Computed values

[PBEsol] monoclinic AgGaSe2O8 (C2/m, No. 12): lowest zone-centre optic mode frequency (negative when imaginary) = 39.74 cm-1
[r²SCAN] rhombohedral CaPdSb2O6 (R3, No. 146) (remark: doubtful: this method may have relaxed the cell to another structure than the given one): K0 = 47 GPa
[PBEsol] In2Ga5P7 (R3m): K0 = 78 GPa
[PET-OMat-S (machine-learned potential)] trigonal CaInVF6 (P312, No. 149), uniaxial [0001] strain of -0.75% (remark: without LO-TO splitting): highest Γ-point phonon frequency = 473 cm-1
[PBEsol] trigonal CsGaCdBr6 (P312, No. 149): static dielectric constant κ = 8
[TPSSh] CsAgHfF6 (P312): calculated minimum direct band gap = 4.749 eV
[PBEsol] tetragonal ordered Sn0.125Ge0.75Si0.125 (I-4, No. 82), biaxial ε∥ = +1%, (001) plane: E_strained − E_unstrained = 1.709 meV/atom, average in-plane stress (tensile positive) = 1.130 GPa
[optB88-vdW] monoclinic HfSnSe2Te2 (Pm, No. 6): DOS near EF (about ±0.2 eV) = 0.300 states/eV per atom
[r²SCAN] MgSr2Al7 (P-4m2), on the lattice of MgLa2Al7: intrinsic resistivity at 300 K = 16 micro-ohm cm
[HISS] Y2CoNiIn4 (Amm2): calculated band-gap energy = 0.0 eV
[r²SCAN+D3(BJ)-ATM] triclinic ordered Al0.5Ga1.5S3 (P1, No. 1) (remark: doubtful: it includes the strain energy of another functional's geometry): formation enthalpy = -1.0 eV/atom
[r²SCAN] trigonal ordered Mg0.375Zn0.625S (P3m1, No. 156): formation enthalpy = -1.2 eV/atom
[PBEsol] orthorhombic Sm2Ag2ZnHgGa4 (C222, No. 21): mean atomic volume = 20 Å³ per atom
[r²SCAN] trigonal Ga2AlAs3 (P3m1, No. 156), pressurized to 1 GPa: mean atomic volume = 22 Å³ per atom
[PBEsol] kesterite-type Ag2ZnGeS4: calculated minimum direct band gap = 0.835 eV; vs measured: Ag2ZnGeS4 (tetragonal, I-42m): band gap 2.5 eV
[PET-OMat-S+D3(BJ) (machine-learned potential)] monoclinic Ba2TcH7 (Cm, No. 8): mean atomic volume = 14 Å³ per atom